Calculations on the Gd$_\text{Y}$ defect in YPd$_{5}$Te in P4/mmm, no. 123 (1 in 4) with SevenNet-0 (machine-learned potential) yield a substitution energy of 0.14 eV. Calculations on NbWS$_{2}$Se$_{2}$ in P3m1, no. 156 with r²SCAN+rVV10 yield a lattice constant a of 3.310 Å and a lattice constant c of 25.43 Å. With AM05, we obtain for Ni$_{2}$B in I4/mcm, no. 140 a density of states within about 0.4 eV of the Fermi level of 0.651 states/eV per atom. Calculations on the (11-20) surface of BaPdNiGa in R3m (8.6 Å film) with HSE06 hybrid DFT yield a calculated band gap of 0.00 eV.